Simulation summary

Crystal; Symmetry; Theory; Result
intermetallic CrPt₅; Cmmm, #65; r2SCAN+rVV10; "ratio of the second-greatest to the greatest of the three principal plasma energies 0.98; share of sunlight that a flat surface absorbs 26 %; transmittance of daylight through a film 10 nm thick 16 %; plasmonic quality −ε1/ε2 at 633 nm 0.64; reflectance at 633 nm 72 %; contrast of the reflectance between polarisations at 633 nm 2 points"
intermetallic LaPdSn; Pnma, #62; DFT (r2SCAN); "ratio of the second-greatest to the greatest of the three principal plasma energies 0.88; share of sunlight that a flat surface absorbs 50 %; transmittance of daylight through a film 200 nm thick 0.00 %; plasmonic quality −ε1/ε2 at 555 nm 0.00; reflectance at 555 nm 48 %; contrast of the reflectance between polarisations at 555 nm 7 points"
terbium palladium silicide TbPd₂Si₂; I4/mmm, #139; DFT (r2SCAN); "ratio of the second-greatest to the greatest of the three principal plasma energies 0.69; share of sunlight that a flat surface absorbs 39 %; transmittance of daylight through a film 10 nm thick 43 %; plasmonic quality −ε1/ε2 at 633 nm 0.47; reflectance at 633 nm 59 %; contrast of the reflectance between polarisations at 633 nm 21 points"
intermetallic Mn₅Ir; Cmmm, #65; DFT (r2SCAN); "ratio of the second-greatest to the greatest of the three principal plasma energies 0.89; share of sunlight that a flat surface absorbs 45 %; transmittance of daylight through a film 10 nm thick 17 %; plasmonic quality −ε1/ε2 at 633 nm 0.00; reflectance at 633 nm 55 %; contrast of the reflectance between polarisations at 633 nm 5 points"
zirconium iron silicide ZrFe₃Si₂; C2/m, #12; DFT (r2SCAN); "ratio of the second-greatest to the greatest of the three principal plasma energies 0.72; share of sunlight that a flat surface absorbs 44 %; transmittance of daylight through a film 10 nm thick 24 %; plasmonic quality −ε1/ε2 at 633 nm 0.00; reflectance at 633 nm 53 %; contrast of the reflectance between polarisations at 633 nm 3 points"
intermetallic Fe₄Co₅; I4/mmm, #139; DFT (r2SCAN); "ratio of the second-greatest to the greatest of the three principal plasma energies 0.96; share of sunlight that a flat surface absorbs 35 %; transmittance of daylight through a film 10 nm thick 27 %; plasmonic quality −ε1/ε2 at 633 nm 0.14; reflectance at 633 nm 53 %; contrast of the reflectance between polarisations at 633 nm 0 points"
intermetallic Dy₃Al₄; P-4m2, #115; DFT (r2SCAN); "ratio of the second-greatest to the greatest of the three principal plasma energies 1; share of sunlight that a flat surface absorbs 42 %; transmittance of daylight through a film 200 nm thick 0.00 %; plasmonic quality −ε1/ε2 at 555 nm 0.01; reflectance at 555 nm 49 %; contrast of the reflectance between polarisations at 555 nm 1 points"
antiperovskite La₃AlN; -; DFT (r2SCAN); "ratio of the second-greatest to the greatest of the three principal plasma energies 1; share of sunlight that a flat surface absorbs 45 %; transmittance of daylight through a film 10 nm thick 32 %; plasmonic quality −ε1/ε2 at 633 nm 0.48; reflectance at 633 nm 62 %; contrast of the reflectance between polarisations at 633 nm 0 points"